DFT results

Q: What does ωB97M-V//PBE0-D3(BJ) give for the gas-phase reaction AlMeCl2(CO) → AlMeCl2 + CO (remark: this method missed its lab check)?
A: The Gibbs energy of reaction at 298 K and 1 bar is -8 kJ/mol and the Gibbs energy of reaction at 500 K and 1 bar is -38 kJ/mol.